Calculated properties

According to PBE, tetragonal PrCr2Si2C (No. 123) (remark: 4f moments left out) has a net moment of 0.3 μB/atom.
At the r2SCAN level, rhombohedral LuMgBC2 (No. 160) shows a volume of 15 Å³/atom.
According to HSEsol, Li2InGaTe4 (Pm) has an energy of formation of -0.7 eV/atom.
At the DD-r2SCANH level, Si7O2N7H3 (P1) shows a computed band gap of 8.6 eV.
According to r2SCAN+rVV10, LiAlC (Pnma) has a volume of 10 Å³/atom.
According to r2SCAN, Ni4AlSi (P-6m2) has a net moment of 0.0 μB/atom.
At the PBE level, Cs2SrSn4 (R3m) shows a density of 4.72 g/cm³, an energy above competing phases of 62 meV/atom and a cohesive energy of 2.59 eV/atom.
At the r2SCAN linear response level, tetragonal KFeAs (No. 129) (transition: Néel) shows a Curie-Weiss temperature by linear response of -708 K.
According to r2SCAN+rVV10, rhombohedral Bi2Sn5I10 (No. 166) has a volume of 40 Å³/atom.
When Tl2HfCl6 (Fm-3m) is measured, the density is 5.25 g/cm³. According to r2SCAN+rVV10, cubic Tl2HfCl6 (No. 225) has a density of 5.49 g/cm³, an energy above competing phases of -91 meV/atom and a cohesive energy of 3.98 eV/atom.
According to Slack's formula on r2SCAN's elastic constants, monoclinic Ba2Cu2ThS5 (No. 12) has a lattice thermal conductivity at 300 K by Slack's formula of 4.0 W/(m K).
According to r2SCAN+U with independent particles and HSE06's gap, at long wavelengths, spinel MgMn2O4 (No. 141) (gap: HSE06, wavelength: 589, thickness: 500) has a long-wave refractive index by independent particles of 2.01 and a long-wave birefringence by independent particles of 0.287.
At the r2SCAN+rVV10 level, tetragonal NbOI3 (No. 113) shows a volume of 31 Å³/atom.
According to PBEsol+DMFT at 600 K with U = 6.7 eV and a fixed double counting, paramagnetic, NiPd3Zn (P4/nmm) (u: 6.7, double counting: fixed, kelvin: 600) has a paramagnet's gap by DMFT of 0.0 eV.
At the r2SCAN level, cubic Mn7Ga (No. 229) shows a shear modulus of 53.8 GPa and a Young's modulus of 133 GPa.
At the r2SCAN level, monoclinic RhNbO4 (No. 12) shows an energy of formation of -2.1 eV/atom.